First-principles data

According to r²SCAN molecular dynamics, one impact of a neutral 25 eV Kr atom on adsorbate-free buckled-dimer Si(100)-p(2×2) surface (incident along the normal, on a line that passes 1.79 Å from Si at the top and 0.84 Å from Si 1.4 Å below the top, slab at 0 K) (remark: not checked against measurements; not converged with the k-mesh; one trajectory, not a mean) has a number of slab bonds broken and not re-formed between the remaining atoms after relaxation of 5 and a number of new bonds in the slab between the atoms that remain, after relaxing of 9.

At the r²SCAN molecular dynamics level, one impact of a neutral 25 eV Ar atom on initially bare W(110), after adding 14.2 O per nm² (incident along the normal, aimed at a point 0.1 Å from the highest W atom, on a line that passes 1.59 Å from O 1.2 Å above the top and 1.61 Å from O 1.2 Å above the top, slab at 0 K) (remark: not checked against measurements; one trajectory, not a mean) shows a number of substrate bonds left broken of 0.00.

According to r²SCAN molecular dynamics, one impact of a neutral 25 eV Ar atom on (0001) surface of β-Si3N4 bearing 6.0 Si-H and 6.0 NH per nm² (incident along the normal, on a line that passes 0.10 Å from H 0.6 Å above the top and 0.53 Å from N 0.2 Å below the top, slab at 0 K) (remark: not checked against measurements; a longer run might end differently; one trajectory, not a mean) has a number of substrate bonds left broken of 0.00.

At the PBEsol molecular dynamics level, one impact of a neutral 5 eV Cl atom on two-dimensional WS2 monolayer (incident along the normal, on a line that passes 0.49 Å from S at the top and 1.42 Å from W 1.6 Å below the top, slab at 0 K) (remark: not checked against measurements; one trajectory, not a mean) shows a number of substrate bonds left broken of 0.00.